First-principles data

Task: estimate the LDA result for tetragonal In2SbAs (#115).
Answer: ρ 5.801 g/cc, average nearest-neighbour interatomic distance 2.696 Å, cell parameter a 4.429 Å, unit-cell parameter c 18.66 Å and ⟨dNN⟩ (In site, 4-fold coordination) 2.708 Å

Q: What does PBEsol give for spinel ZnNi2O4 (ferromagnetic (001) sheets with alternating magnetization)?
A: The ρ is 6.034 g/cc and the average nearest-neighbour interatomic distance is 1.921 Å.

Q: What does PBE give for tetragonal GdNi2Ge2 (#139)?
A: The ρ is 8.440 g/cc, the average nearest-neighbour interatomic distance is 2.526 Å, the cell parameter a is 4.098 Å, the unit-cell parameter c is 9.839 Å and the ⟨dNN⟩ (Gd site, 16-fold coordination) is 3.184 Å.
In the lab, it shows a = 4.063, c = 9.783 Å (CeAl2Ga2 type).

Task: estimate the PBE result for rhombohedral BaAl2TiO6 (#155).
Answer: ρ 4.976 g/cc, average nearest-neighbour interatomic distance 1.935 Å, cell parameter a 5.348 Å, unit-cell parameter c 13.55 Å and ⟨dNN⟩ (Ti site, 3-fold coordination) 1.907 Å

Task: estimate the PBEsol result for rhombohedral ScYLu2O6 (#155).
Answer: ρ 7.287 g/cc, average nearest-neighbour interatomic distance 2.076 Å, cell parameter a 5.682 Å, unit-cell parameter c 14.18 Å and ⟨dNN⟩ (Sc site, 3-fold coordination) 1.992 Å

Q: What does PBEsol give for rock-salt tin monophosphide (#225)?
A: The ρ is 5.915 g/cc, the average nearest-neighbour interatomic distance is 2.759 Å, the cell parameter a is 5.519 Å and the ⟨dNN⟩ (P site, 6-fold coordination) is 2.759 Å.
In the lab, SnP (Fm-3m) shows a density of 5.86 g/cm³ (NaCl type, high-pressure phase quenched to ambient, powder X-ray diffraction) and a = 5.536 Å (NaCl type).

Task: estimate the PBE result for TaZn2 (Fd-3m).
Answer: ρ 11.55 g/cc, average nearest-neighbour interatomic distance 2.656 Å, cell parameter a 7.103 Å and ⟨dNN⟩ (Ta site, 16-fold coordination) 2.977 Å

Q: What does rev-vdW-DF2 give for hexagonal YAlB2N4 (#187)?
A: The ρ is 3.442 g/cc, the average nearest-neighbour interatomic distance is 1.836 Å, the cell parameter a is 3.180 Å, the unit-cell parameter c is 10.66 Å and the ⟨dNN⟩ (Y site, 3-fold coordination) is 1.836 Å.

Task: estimate the PBEsol result for orthorhombic RuZr2NbN4 (#65).
Answer: ρ 8.172 g/cc, average nearest-neighbour interatomic distance 2.213 Å, cell parameter a 6.223 Å, unit-cell parameter b 8.892 Å, unit-cell parameter c 3.176 Å and ⟨dNN⟩ (Ru site, 6-fold coordination) 2.233 Å

Q: What does PBEsol give for tetragonal SrNi2As2 (#129)?
A: The ρ is 7.018 g/cc, the average nearest-neighbour interatomic distance is 2.556 Å, the cell parameter a is 4.187 Å, the unit-cell parameter c is 9.579 Å and the average distance from the Ni site to its first coordination shell is 2.406 Å.

Q: What does r2SCAN give for orthorhombic K2SnAs2 (#72)?
A: The ρ is 3.390 g/cc, the average nearest-neighbour interatomic distance is 2.933 Å, the cell parameter a is 7.254 Å, the unit-cell parameter b is 13.52 Å, the unit-cell parameter c is 6.926 Å and the ⟨dNN⟩ (K site, 10-fold coordination) is 3.711 Å.

Task: estimate the PBEsol result for hexagonal niobium diboride.
Answer: ρ 6.972 g/cc, average nearest-neighbour interatomic distance 2.001 Å, cell parameter a 3.096 Å, unit-cell parameter c 3.286 Å and ⟨dNN⟩ (Nb site, 12-fold coordination) 2.428 Å
Experimentally, it has a density of 6.8 g/cm³ (hexagonal, 298 K) and a = 3.11, c = 3.27 Å (C32 (AlB2 type)).

Q: What does PBEsol give for TiTaO4 (Cmmm)?
A: The ρ is 7.311 g/cc, the average nearest-neighbour interatomic distance is 1.996 Å, the cell parameter a is 6.614 Å, the unit-cell parameter b is 6.744 Å, the unit-cell parameter c is 2.982 Å and the ⟨dNN⟩ (Ta site, 6-fold coordination) is 2.011 Å.

Q: What does PBEsol give for delta′-niobium nitride (#194)?
A: The ρ is 8.515 g/cc, the average nearest-neighbour interatomic distance is 2.193 Å, the cell parameter a is 2.958 Å, the unit-cell parameter c is 5.504 Å and the shortest Nb–X distance (X any atom) is 2.193 Å.
When it is measured, a = 2.967, c = 5.538 Å (B8_1). When NbN (fcc, Fm-3m) is measured, the density is 8.47 g/cm³.

Task: estimate the PBE result for cubic rubidium aluminate (#227) (+3% isotropic strain within the (110) plane).
Answer: ρ 3.443 g/cc, average nearest-neighbour interatomic distance 2.168 Å, smallest first-neighbour distance of aluminum 1.764 Å, longest Al bond length in the first coordination shell 1.801 Å and relative change in the (110) interplanar spacing -1.695 %

Q: What does PBE give for orthorhombic InNa3O2 (#47)?
A: The ρ is 3.316 g/cc, the average nearest-neighbour interatomic distance is 2.287 Å, the cell parameter a is 3.445 Å, the unit-cell parameter b is 4.465 Å, the unit-cell parameter c is 7.024 Å and the ⟨dNN⟩ (Na site, 2-fold coordination) is 2.341 Å.